We ran TM on MgHfAs₂ (101̄0) (space group R3̄m, #166) (6.6-Å-thick slab) and found that its density of electronic states g(E) within roughly 0.2 eV on either side of the Fermi level is 0.397 states/eV per atom.
We ran r²SCAN+D3(BJ)+SOC on MgYCu₂ (110) (space group Fm3̄m, #225) (9.3-Å-thick slab) and found that its density of electronic states g(E) within roughly 0.2 eV on either side of the Fermi level is 0.710 states/eV per atom.
When SrScSn (100) (space group P4/nmm, #129) (11.9-Å-thick slab) is calculated with HSE06, the density of electronic states g(E) within roughly 0.2 eV on either side of the Fermi level is 0.827 states/eV per atom.
We ran PBEsol on DyCd₂ (112̄0) (space group P6/mmm, #191) (4.9-Å-thick slab) (remark: doubtful) and found that its density of electronic states g(E) within roughly 0.2 eV on either side of the Fermi level is 2.677 states/eV per atom.
We ran LDA on the (010) surface of W2GeSi3 (space group Immm) (7.9 Å film) and found that its density of electronic states g(E) within roughly 0.2 eV on either side of the Fermi level is 0.555 states/eV per atom.
We ran PBEsol on a (010)-cut slab of TaWMo₂ (ca. 9 Å thick, in the ordered crystal's own setting, outermost Mo sites occupied by Nb) and found that its density of electronic states g(E) within roughly 0.2 eV on either side of the Fermi level is 0.739 states/eV per atom.
We ran r²SCAN+SOC on TiNbGe (101̄0) (space group P6̄2m, #189) (11.9-Å-thick slab) and found that its density of electronic states g(E) within roughly 0.2 eV on either side of the Fermi level is 0.758 states/eV per atom.
We ran HISS on half-Heusler DyPtSb and found that its density of electronic states g(E) within roughly 0.2 eV on either side of the Fermi level is 2.340 states/eV per atom, its spin polarisation in the vicinity of the Fermi level is -99.99 % and its maximum local spin moment is 5.002 Bohr magnetons.
When NiCu₃ (112̄0) (space group P6̄m2, #187) (6.2-Å-thick slab) is calculated with HSE06 (remark: doubtful: the cells may be in different spin or electronic states, so their differences needn't come from the stated change), the density of electronic states g(E) within roughly 0.2 eV on either side of the Fermi level is 0.224 states/eV per atom, the spin polarisation in the vicinity of the Fermi level is 9.09 % and the maximum local spin moment is 1.046 Bohr magnetons.
We ran r2SCAN on the (111) surface of MnIr3 (space group Pm-3m) (6.5 Å film) and found that its density of electronic states g(E) within roughly 0.2 eV on either side of the Fermi level is 1.111 states/eV per atom, its spin polarisation in the vicinity of the Fermi level is 32.44 % and its maximum local spin moment is 4.057 Bohr magnetons.
We ran HISS on YbPb (space group P4/mmm, #123) (remark: doubtful) and found that its density of electronic states g(E) within roughly 0.2 eV on either side of the Fermi level is 0.294 states/eV per atom and its average electron speed at the Fermi level is 11.77 10⁵ m/s.
When ZrNbTe₄ (space group C2/m, #12) is calculated with rVV10, the density of electronic states g(E) within roughly 0.2 eV on either side of the Fermi level is 0.612 states/eV per atom.
When Sc₅GeTe₄ (100) (space group I4/m, #87) (18.2-Å-thick slab) is calculated with LDA, the density of electronic states g(E) within roughly 0.2 eV on either side of the Fermi level is 0.608 states/eV per atom.
We ran rVV10 on WO₂ (space group Fm3̄m, #225) and found that its density of electronic states g(E) within roughly 0.2 eV on either side of the Fermi level is 1.493 states/eV per atom and its average electron speed at the Fermi level is 1.995 10⁵ m/s.
When ZrNb₄Mn₅ (110) (space group P4/mmm, #123) (6.5-Å-thick slab) is calculated with HSE06, the density of electronic states g(E) within roughly 0.2 eV on either side of the Fermi level is 0.479 states/eV per atom, the spin polarisation in the vicinity of the Fermi level is -16.85 % and the maximum local spin moment is 3.481 Bohr magnetons.
When RuRh₄ (space group I4/m, #87) is calculated with mBEEF, the density of electronic states g(E) within roughly 0.2 eV on either side of the Fermi level is 1.141 states/eV per atom.
When the (10-10) surface of Ti5V7 (space group P-3m1) (4.3 Å film) is calculated with HSE12s, the density of electronic states g(E) within roughly 0.2 eV on either side of the Fermi level is 1.058 states/eV per atom.
We ran HSE06 on CmAs (001) (space group Fm3̄m, #225) (8.7-Å-thick slab) and found that its density of electronic states g(E) within roughly 0.2 eV on either side of the Fermi level is 0.077 states/eV per atom, its spin polarisation in the vicinity of the Fermi level is 89.62 % and its maximum local spin moment is 6.815 Bohr magnetons.
We ran PBEsol on Sc₂Cu₂Sn (110) (space group Cmmm, #65) (11.8-Å-thick slab) and found that its density of electronic states g(E) within roughly 0.2 eV on either side of the Fermi level is 0.778 states/eV per atom.
We ran PBEsol on the (10-10) surface of La3FeAl3Si2 (space group P-62m) (12.2 Å film) and found that its density of electronic states g(E) within roughly 0.2 eV on either side of the Fermi level is 0.438 states/eV per atom.
When Pd₇ZnSb₂As₂ (001) (space group I4/mmm, #139) (14.9-Å-thick slab) is calculated with GAM (remark: doubtful), the density of electronic states g(E) within roughly 0.2 eV on either side of the Fermi level is 0.493 states/eV per atom.
We ran HSE06 on the (100) surface of LaNiCuSi2 (space group P4/nmm) (8.2 Å film) and found that its density of electronic states g(E) within roughly 0.2 eV on either side of the Fermi level is 0.445 states/eV per atom.
When TiTaGe (001) (space group I4/mmm, #139) (21.2-Å-thick slab) is calculated with r²SCAN+SOC, the density of electronic states g(E) within roughly 0.2 eV on either side of the Fermi level is 0.602 states/eV per atom.
We ran PBEsol on Li₂CdGe (space group Fm3̄m, #225) and found that its density of electronic states g(E) within roughly 0.2 eV on either side of the Fermi level is 0.328 states/eV per atom and its average electron speed at the Fermi level is 8.854 10⁵ m/s.
When the (11-20) surface of RuO3 (space group P6322) (7.1 Å film) is calculated with r2SCAN, the density of electronic states g(E) within roughly 0.2 eV on either side of the Fermi level is 0.558 states/eV per atom.
We ran PBEsol on Ca₅Mg (112̄0) (space group P6̄m2, #187) (7.6-Å-thick slab) (remark: doubtful) and found that its density of electronic states g(E) within roughly 0.2 eV on either side of the Fermi level is 1.199 states/eV per atom.
We ran HSE06 on Zr₂Sn (100) (space group Pnma, #62) (5.9-Å-thick slab) and found that its density of electronic states g(E) within roughly 0.2 eV on either side of the Fermi level is 0.778 states/eV per atom.
We ran BLYP on NbGa (space group I4₁/amd, #141) and found that its density of electronic states g(E) within roughly 0.2 eV on either side of the Fermi level is 0.294 states/eV per atom.
We ran HSE06 on perovskite SrIrO₃ (100) (space group Pnma, #62) (11.2-Å-thick slab) (remark: doubtful: the cells may differ in a second way, such as a distortion that only some of them made, so their differences needn't come from the stated change) and found that its density of electronic states g(E) within roughly 0.2 eV on either side of the Fermi level is 0.363 states/eV per atom.
When the (101) surface of Ti5Ru4Pd (space group P4/mmm) (9.0 Å film) is calculated with r2SCAN, the density of electronic states g(E) within roughly 0.2 eV on either side of the Fermi level is 0.761 states/eV per atom.
We ran rMS-RPBEl on TaVWSi₆ (110) (space group Fmm2, #42) (7.9-Å-thick slab) and found that its density of electronic states g(E) within roughly 0.2 eV on either side of the Fermi level is 0.463 states/eV per atom.
We ran r²SCAN+rVV10 on PdNi₂P (001) (space group Cmcm, #63) (13.0-Å-thick slab) and found that its density of electronic states g(E) within roughly 0.2 eV on either side of the Fermi level is 0.530 states/eV per atom.